With PET-OMat-S (machine-learned potential), we obtain for Si substituting for As (next to 1 As and 3 Pd) in IrPd3As8 (R-3) (1 in 16) a substitutional energy of 0.4 eV.
With r2SCAN-L, we obtain for rhombohedral PdNi3GeSi3 (R3, #146) (remark: doubtful: the average over energy may be far from the value at the Fermi level itself, and can even change the other way) an electronic DOS in a window of about ±0.4 eV centered on the Fermi energy of 0.399 states/eV per atom.
With PBEsol+DMFT, we obtain for Bi-site Cr in hexagonal Bi2Si3O9 (P6_3/m, #176) (1-in-4 replacement) a maximum PM-phase persistent d-shell moment of 2.950 Bohr magnetons and a maximum instantaneous local moment of a d shell of 3.074 Bohr magnetons.
With DFT (PBEsol), we obtain for orthorhombic Cs2TlSb (Imm2, #44) an E_f of -0.4 eV per atom.